Simulation summary

| compound | symmetry | system | functional | remark | result |
|---|---|---|---|---|---|
| (010)-oriented FeNi surface | Cmmm | slab thickness = 10.8 Å | DFT-PBE | - | electronic density of states near the Fermi level (within about 0.2 eV) 0.813 states/eV per atom; degree of spin polarisation around E_F -71.13 %; maximum local spin moment 2.944 μB |
| (100)-oriented FeB-type titanium monosilicide surface | Pnma | slab thickness = 9.6 Å | DFT (LDA) | - | electronic density of states near the Fermi level (within about 0.2 eV) 0.552 states/eV per atom |
| (0001)-oriented Zr₃CN surface | R-3 | slab thickness = 15.8 Å | DFT-PBEsol | - | electronic density of states near the Fermi level (within about 0.2 eV) 0.685 states/eV per atom |
| (11-20)-oriented ordered In₀.₅Ga₀.₅Bi surface | R-3m | slab thickness = 8.5 Å | DFT-PBE | doubtful | electronic density of states near the Fermi level (within about 0.2 eV) 0.539 states/eV per atom |
| WNbN₂I₂ | Cm | 2D form, 1L | PBE+D3(BJ) | doubtful: the cells may differ in a second way, such as a distortion that only some of them made, so their differences needn't come from the stated change | electronic density of states near the Fermi level (within about 0.2 eV) 0.416 states/eV per atom |
| Mo₂TiWTe₈ | Pm | 2D form, 2-layer | PBE+D3(BJ) | - | electronic density of states near the Fermi level (within about 0.2 eV) 0.402 states/eV per atom |
| Mo₂Ti | Fmmm | - | DFT-PBEsol | - | electronic density of states near the Fermi level (within about 0.2 eV) 1.061 states/eV per atom; Fermi-surface average of v_F 4.497 10⁵ m/s |
| SnTaSe₄ | P2/m | 2D form, 2-layer | DFT-r2SCAN | - | electronic density of states near the Fermi level (within about 0.2 eV) 0.384 states/eV per atom |
| VHfSe₄ | C2/m | 2D form, 2-layer | rSCAN | - | electronic density of states near the Fermi level (within about 0.2 eV) 0.292 states/eV per atom; degree of spin polarisation around E_F 66.41 %; maximum local spin moment 1.389 μB |
| Ga₂PBi | R3m | - | DFT-PBEsol | - | electronic density of states near the Fermi level (within about 0.2 eV) 0.168 states/eV per atom; Fermi-surface average of v_F 4.524 10⁵ m/s |
| NbSbF | R3m | (11-20) surface, 4.6 Å film | DFT-PBE | - | electronic density of states near the Fermi level (within about 0.2 eV) 0.401 states/eV per atom |
| (110)-oriented AlMoTi₂ surface | Fm-3m | slab thickness = 4.4 Å | DFT-PBEsol | - | electronic density of states near the Fermi level (within about 0.2 eV) 1.584 states/eV per atom |
| (100)-oriented NiPtTi₂Si₂ surface | Pmn2₁ | slab thickness = 7.4 Å | DFT (LDA) | - | electronic density of states near the Fermi level (within about 0.2 eV) 0.837 states/eV per atom |
| NiHfGeSi | Pmn2₁ | - | DFT-PBEsol | - | electronic density of states near the Fermi level (within about 0.2 eV) 0.326 states/eV per atom |
| (010)-oriented ordered W₀.₇₅Mo₀.₂₅ surface | Cmmm | slab thickness = 8.9 Å | DFT-PBE | - | electronic density of states near the Fermi level (within about 0.2 eV) 0.680 states/eV per atom |
| MnP-type NiSi | Pnma | (100) surface, 7.7 Å film | WC | doubtful | electronic density of states near the Fermi level (within about 0.2 eV) 0.567 states/eV per atom |
| NiPtSi | I-4m2 | - | DFT-PBE | - | electronic density of states near the Fermi level (within about 0.2 eV) 0.502 states/eV per atom; Fermi-surface average of v_F 5.649 10⁵ m/s |
| (010)-oriented ordered NiGe₀.₅Si₀.₅ surface | P2₁/m | slab thickness = 5.1 Å | DFT-PBEsol | doubtful: the k-mesh, or the interpolation on it, may be too coarse | electronic density of states near the Fermi level (within about 0.2 eV) 0.462 states/eV per atom |
| (100)-oriented Cu₂Ni surface | Immm | slab thickness = 3.7 Å | DFT-r2SCAN | - | electronic density of states near the Fermi level (within about 0.2 eV) 0.509 states/eV per atom; degree of spin polarisation around E_F -35.51 %; maximum local spin moment 0.678 μB |
| (110)-oriented HgSr surface | Pm-3m | slab thickness = 11.4 Å | RPBE | - | electronic density of states near the Fermi level (within about 0.2 eV) 0.669 states/eV per atom |
| FeCuOSe | P3m1 | - | DFT-r2SCAN | not the ground state | electronic density of states near the Fermi level (within about 0.2 eV) 0.461 states/eV per atom; Fermi-surface average of v_F 2.508 10⁵ m/s; degree of spin polarisation around E_F -47.23 %; maximum local spin moment 3.448 μB |
| PtLi₂ | P6/mmm | - | DFT-PBEsol | - | electronic density of states near the Fermi level (within about 0.2 eV) 0.234 states/eV per atom; Fermi-surface average of v_F 8.033 10⁵ m/s |
| ordered Zr₁.₅Ti₀.₅N | Amm2 | - | DFT-PBE | - | electronic density of states near the Fermi level (within about 0.2 eV) 0.522 states/eV per atom; shear modulus (VRH average) 92.93 GPa; modulus of elasticity (Hill average) 237.7 GPa |
| (11-20)-oriented Ag₃Pd surface | P-6m2 | slab thickness = 8.5 Å | DFT-PBEsol | doubtful | electronic density of states near the Fermi level (within about 0.2 eV) 0.549 states/eV per atom |
| LuIn3 | Pm-3m | (111) surface, 5.2 Å film | DFT (LDA) | doubtful | electronic density of states near the Fermi level (within about 0.2 eV) 0.809 states/eV per atom |
| RuPt | Pmn21 | (100) surface, 8.2 Å film | DFT-PBEsol | - | electronic density of states near the Fermi level (within about 0.2 eV) 1.457 states/eV per atom |
| (10-11)-oriented tetraindium tritelluride surface | R-3m | slab thickness = 11.1 Å | DFT (LDA) | doubtful | electronic density of states near the Fermi level (within about 0.2 eV) 0.330 states/eV per atom |
| (001)-oriented PtBaSi surface | P2₁3 | slab thickness = 13.3 Å | DFT-PBE | - | electronic density of states near the Fermi level (within about 0.2 eV) 0.427 states/eV per atom |
| δ′-NbN | P63/mmc | (11-20) surface, 8.9 Å film | DFT-r2SCAN | - | electronic density of states near the Fermi level (within about 0.2 eV) 0.311 states/eV per atom |
| SnPd₂Li | - | (110) slab, ~9 Å thick, outermost Sn replaced by Zn | AM05 | doubtful | electronic density of states near the Fermi level (within about 0.2 eV) 0.450 states/eV per atom |
| (101)-oriented L10 PtPd surface | - | slab thickness = 6.7 Å | DFT-PBEsol | - | electronic density of states near the Fermi level (within about 0.2 eV) 2.111 states/eV per atom |
| VTiS₂ | - | (010) slab, ≈12-Å-thick layer with the outermost Ti substituted by Zr, indices in the ordered crystal's lattice basis | DFT-PBE | - | electronic density of states near the Fermi level (within about 0.2 eV) 0.711 states/eV per atom |